First-principles data

AlClF(ads) → AlCl(ads) + F(ads) on Al-terminated NiAl(100) by harmonic transition-state theory on rev-vdW-DF2 (remark: this method missed its lab check on barriers) → log10 of the forward rate constant in s⁻¹ at 200 °C 8.9, log10 of the forward rate constant in s⁻¹ at 300 °C 9.6, log10 of the forward rate constant in s⁻¹ at 400 °C 10.1, log10 of the site-normalized backward rate constant in s⁻¹ at unit coverages, 300 °C 5.6
decomposition of CH3CH(CH3)OH* to CH3CH(CH3)O* + H* over Mo(110) in the presence of coadsorbed cyclopentadienyl (Cp) at 2.3 nm⁻², supercell area of 1.75 nm² by harmonic transition-state theory on RPBE//rev-vdW-DF2 (remark: may be too fast, as any rise to the separated fragments isn't counted; the reactant is unbound in this method, so this means little) → log10 of the forward rate constant in s⁻¹ at 200 °C 11.6, log10 of the forward rate constant in s⁻¹ at 300 °C 11.9, log10 of the forward rate constant in s⁻¹ at 400 °C 12.0
reaction CoCp2* → Co(Cp)* + (Cp)* on Co/Si-terminated CoSi(100) precovered with 20.5 Co per nm², supercell area of 1.56 nm² by harmonic transition-state theory on rev-vdW-DF2 (remark: this method missed its lab check on clean surfaces' barriers; it may split as it lands; the path may rise further; only an estimate, as no saddle converged; may be too fast, as any rise to the separated fragments isn't counted) → log10 of the forward rate constant in s⁻¹ at 200 °C 4.8, log10 of the forward rate constant in s⁻¹ at 300 °C 6.2, log10 of the forward rate constant in s⁻¹ at 400 °C 7.1
step in which adsorbed CHCCCHO and adsorbed O react to give adsorbed CHCCCO and adsorbed OH on Ir(100) by harmonic transition-state theory on RPBE//rev-vdW-DF2 → log10 of the forward rate constant in s⁻¹ at 200 °C, per site at unit coverages 6.4, log10 of the forward rate constant in s⁻¹ at 300 °C, per site at unit coverages 7.7, log10 of the forward rate constant in s⁻¹ at 400 °C, per site at unit coverages 8.7, log10 of the site-normalized backward rate constant in s⁻¹ at unit coverages, 300 °C 2.7
reaction NiCp(NO)* → Ni(cyclo[CCHCHCHCH])(NO)* + H* on Ni/Si-terminated NiSi(010) (axes b < a < c) by harmonic transition-state theory on RPBE//rev-vdW-DF2 → log10 of the forward rate constant in s⁻¹ at 200 °C -2.7, log10 of the forward rate constant in s⁻¹ at 300 °C -0.1, log10 of the forward rate constant in s⁻¹ at 400 °C 1.8, log10 of the reactive sticking coefficient at 300 °C -6.2
the reaction iPr-amd* → CH3CH(CH3)NC(CH3)N* + CH3CHCH3* on Al/Cu-terminated θ-CuAl2(101), iPr-amd: N,N'-diisopropylacetamidinate by harmonic transition-state theory on RPBE//rev-vdW-DF2 → log10 of the forward rate constant in s⁻¹ at 200 °C -1.1, log10 of the forward rate constant in s⁻¹ at 300 °C 1.5, log10 of the forward rate constant in s⁻¹ at 400 °C 3.4, log10 of the site-normalized backward rate constant in s⁻¹ at unit coverages, 300 °C -5.7
the reaction Sc(N(CH3)2)3* → Sc(CH3NCH2)(N(CH3)2)2* + H* on Al/Sc-terminated Al3Sc(111) precovered with 5.4 C2H5 per nm², 2.03 nm² cell by harmonic transition-state theory on optB88-vdW//rev-vdW-DF2 (remark: the same calculation in rev-vdW-DF2 missed its lab check on clean surfaces' barriers; the barrier may be too high, as the path starts above the reactants' lowest state; may be too fast, as any rise to the separated fragments isn't counted) → log10 of the forward rate constant in s⁻¹ at 200 °C 0.6, log10 of the forward rate constant in s⁻¹ at 300 °C 2.6, log10 of the forward rate constant in s⁻¹ at 400 °C 4.1, log₁₀ of the reaction probability per gas-surface collision at 300 °C, without blocking by the layer -4.8
reaction CH3OH* → CH2OH* + H* on Ru(0001) precovered with 0.6 p-cymene per nm², 1.59 nm² cell, cymene: p-cymene by harmonic transition-state theory on RPBE//rev-vdW-DF2 → log10 of the forward rate constant in s⁻¹ at 200 °C 4.4, log10 of the forward rate constant in s⁻¹ at 300 °C 5.8, log10 of the forward rate constant in s⁻¹ at 400 °C 6.7, log10 of the site-normalized backward rate constant in s⁻¹ at unit coverages, 300 °C 6.3